r2SCAN-D4//ωB97X-D3(BJ) predicts that the gas-phase ion-pair formation e⁻ + AlCl(NMe3) → AlCl⁻ + NMe3⁺ + e⁻ (remark: not checked against measurements) has a thermochemical threshold energy at 0 K of 7.81 eV.
B2GP-PLYP-D3(BJ)//ωB97X-D3(BJ) gives the gas-phase dissociative ionization e⁻ + SiCl2(OMe) → SiCl(OMe) + Cl⁺ + 2 e⁻ (remark: not checked against measurements) a thermochemical threshold energy at 0 K of 15.57 eV.
r2SCAN-D4//ωB97X-D3(BJ) predicts that dissociative ionization of gas-phase MoO2Cl2(AsH3) by electron impact to give MoOCl2(AsH3)⁺ + O + 2e⁻ (remark: not checked against measurements) has a thermochemical threshold energy at 0 K of 13.20 eV.
r2SCAN-D4//ωB97X-D3(BJ) gives the gas-phase dissociative electron attachment e⁻ + SiEt(NMe2)2 → Si(NMe2)2 + C2H5⁻ (remark: not checked against measurements) a thermochemical threshold energy at 0 K of 2.05 eV.
ωB97M-V//ωB97X-D3(BJ) predicts that the gas-phase dissociative electron attachment e⁻ + SiMe2Br2 → SiMeBr2 + CH3⁻ (remark: not checked against measurements) has a thermochemical threshold energy at 0 K of 3.92 eV.
ωB97M-V//ωB97X-D3(BJ) predicts that the gas-phase dissociative electron attachment e⁻ + HfCl3(OSiMe3) → HfCl3⁻ + OSiMe3 (remark: not checked against measurements) has a thermochemical threshold energy at 0 K of 4.85 eV.
B2GP-PLYP-D3(BJ)//ωB97X-D3(BJ) predicts that dissociative ionization of gaseous Co(SiH3)(CO) by electron impact to give Co(CO) + SiH3⁺ + 2 e⁻ (remark: not checked against measurements) has a thermochemical threshold energy at 0 K of 10.93 eV.
PBE0-D3(BJ)//ωB97X-D3(BJ) gives the gas-phase dissociative electron attachment e⁻ + Cu(NH3) → Cu⁻ + NH3 (remark: not checked against measurements) a thermochemical threshold energy at 0 K of -0.57 eV.